DFT results

We ran r²SCAN+rVV10 on C30H28Co2N6O10 (10-1) (P-1) (H (out of C3H3) termination above O (out of CNO), a half layer of H, H, O, H (out of CH), N (out of CNO), O (out of C2O), CoH (out of CoHN2), CH (out of C3H3), C2O (out of C2H3O), 2 C, CH (out of CH2) and C, from the bulk band edges) and found that its E_vac − E_VBM is 4.39 eV.
When SrY2O4 (001) (Cmcm) (SrO termination above O, from the bulk band edges) is calculated with DFT (r2SCAN), the E_vac − E_VBM is 4.71 eV.
When BaNb2O3(PO4)2 (01-114) (R-3c) (O termination above a half layer of O and O, from the bulk band edges) is calculated with DFT (r2SCAN), the E_vac − E_VBM is 8.26 eV.
We ran hybrid DFT (HSE06) on ordered Cd0.5Zn0.5Se (010) (Cm) (CdZnSe2 termination above CdZnSe2, from the bulk band edges) and found that its E_vac − E_VBM is 6.15 eV.